First-principles data

crystal & symmetry & case & method & remark & result \\
\hline
InSbSe$_3$ & #36 & +3% uniaxial strain along [100], other dimensions held & MACE-MPA-0+D3(BJ) (machine-learned potential) & - & frequency of the lowest Γ-point optical mode (negative values denote imaginary frequencies) 23.16 1/cm \\
PbCl4 & C2/c & - & HSE06+D3(BJ) & without LO-TO splitting & maximum zone-center phonon frequency (no LO-TO splitting) 352 1/cm \\
Pb$_4$Te$_2$Br$_3$Cl & #8 & - & r²SCAN+rVV10 & - & electron effective mass 0.25 m_0 \\
YSc$_2$Ga$_2$N$_5$ & #166 & - & r²SCAN & - & unit-cell parameter a 3.193 Å; c-axis lattice parameter 38.02 Å; mass per unit volume 5.760 g/cm³; avg. NN distance r$_{NN}$ 2.216 Å \\
rock-salt InAs & - & -3% uniaxial strain along [110] & HSE & - & frequency of the lowest Γ-point optical mode (negative values denote imaginary frequencies) 102.3 1/cm \\
Pd4Mg3Al & I4/mmm & - & HSE & without LO-TO splitting & maximum zone-center phonon frequency (no LO-TO splitting) 318 1/cm \\
Na$_2$In$_2$TeSe$_3$ & #5 & - & SCAN+rVV10 & - & electron effective mass 0.22 m_0 \\
Ni$_{2}$FeMgC & P4/mmm, tetragonal & - & MACE-MPA-0 (machine-learned potential) & - & cell volume per atom 11.1 A^3/atom \\
CaCo$_2$GeP & #107 & - & MACE-MPA-0 (machine-learned potential) & - & frequency of the lowest Γ-point optical mode (negative values denote imaginary frequencies) 141.8 1/cm \\
NaIF2 & P63/mmc & - & PET-MAD-S 1.6 (machine-learned potential) & doubtful: the cell is unstable against strain in DFT & elastic stiffness constant C$_{11}$ 35.79 GPa; elastic stiffness constant C$_{12}$ 11.91 GPa; elastic stiffness constant C$_{13}$ 18.43 GPa; elastic stiffness constant C$_{33}$ 69.10 GPa; elastic stiffness constant C$_{44}$ -13.35 GPa \\
Ta$_2$Ti$_3$C$_2$N$_3$ & #187 & - & GGA-PBEsol & - & frequency of the lowest Γ-point optical mode (negative values denote imaginary frequencies) 44.71 1/cm \\
Ba$_4$Hg$_2$BiAsSb$_2$ & #6 & - & PET-OMAD-S (machine-learned potential) & - & VRH shear modulus G 11.56 GPa; isotropic Young's modulus in the Voigt–Reuss–Hill (VRH) scheme 30.65 GPa; max. Γ phonon freq. (computed cell) 155.9 1/cm; polycrystalline Poisson's ratio ν (Hill average) 0.326; aggregate compressional wave velocity V$_P$ 2.541 km s⁻¹; transverse wave speed c$_T$ in a polycrystalline solid 1.292 km s⁻¹ \\
As4TeSe3Cl4 & P1 & - & MN12-SX & - & computed VBM–CBM gap 1.51 eV \\
Ti$_2$C & #164 & - & mBEEF & - & cell volume per atom 13.0 A^3/atom \\
Al2In & C2/m & - & GGA-PBEsol & - & average nearest-neighbor distance at the 12-coordinate Al site 3.029 Å \\
CaLaRhPt & Amm2 & - & HSE & without LO-TO splitting & maximum zone-center phonon frequency (no LO-TO splitting) 186 1/cm \\
NaTiFeBiO6 & R3 & - & r²SCAN & - & formation enthalpy -2.00 eV atom⁻¹ \\
BaS2 & Immm & +3.6% biaxial strain in the (010) plane, other dimensions held & HSE & - & computed direct band gap 2.518 eV; E$_{strained}$ − E$_{unstrained}$ 17.20 meV atom⁻¹; average in-plane normal stress (+ tensile, − compressive) 2.350 GPa \\
Na$_3$In$_3$SeS$_5$ & #157 & at 1.5 GPa & PET-OMAD-S (machine-learned potential) & without LO-TO splitting & maximum zone-center phonon frequency (no LO-TO splitting) 280 1/cm \\
Sr3CaCu2 & P4/mmm & - & r²SCAN+D4 & - & cell volume per atom 33.1 A^3/atom \\
Cd$_2$Zn$_3$S$_2$Se$_3$ & #44 & +1.5% biaxial strain in the (001) plane & r²SCAN & without LO-TO splitting & maximum zone-center phonon frequency (no LO-TO splitting) 293 1/cm \\
LiRuCl6 & R-3 & - & r²SCAN & not the ground state & total magnetic moment per atom 0.38 μB per atom \\
In$_3$GaAsPSb$_2$ & #8 & - & PET-OMAD-S (machine-learned potential) & without LO-TO splitting & maximum zone-center phonon frequency (no LO-TO splitting) 326 1/cm \\
Cu1 S3 Sn1 Y1 & Ama2 & - & PET-OMat-S (machine-learned potential) & - & frequency of the lowest Γ-point optical mode (negative values denote imaginary frequencies) 53.47 1/cm \\
FeGa2Si & P63/mmc & -3.6% biaxial strain in the (0001) plane & WC & - & density of states within about 0.2 eV of the Fermi energy 0.441 states/eV per atom; E$_{strained}$ − E$_{unstrained}$ 42.65 meV atom⁻¹; average in-plane normal stress (+ tensile, − compressive) -15.16 GPa \\
InAl$_4$P$_4$Sb & #160 & -1.5% uniaxial strain along [11-20] & PET-OMat-S (machine-learned potential) & - & cell volume per atom 23.4 A^3/atom \\
Ti$_2$RhZn & #225 & - & GGA-PBEsol & - & cell volume per atom 14.8 A^3/atom \\
Zr$_2$InN MAX phase & - & +0.75% biaxial strain in the (0001) plane & HSE & - & cell volume per atom 17.5 A^3/atom \\
Ca$_2$La$_4$CoNi$_3$ & #8 & - & r²SCAN+SOC & - & density of states within about 0.2 eV of the Fermi energy 0.800 states/eV per atom \\
B$_3$PAsSb & #156 & +1.6% uniaxial strain along [0001], other dimensions held & sX-LDA & - & computed VBM–CBM gap 0.69 eV \\
CaSn$_2$Te$_3$ & #71 & on the lattice of CaPb2Te3 & HLE17 & - & computed VBM–CBM gap 1.19 eV \\
BeZn$_3$S$_4$ & #121 & - & GGA-PBEsol & - & formation enthalpy -0.89 eV atom⁻¹ \\